decomposition of surface-bound RhCl(PF3)2 to surface-bound Rh(PF3)2 and Cl on Rh(111) with 3.8 coadsorbed NH per nm², 1.57 nm² cell by optB88-vdW//rev-vdW-DF2 (remark: the same calculation in rev-vdW-DF2 missed its lab check on clean surfaces' barriers; it may split as it lands) => energy barrier for the surface reaction from the adsorbed initial state 0.41 eV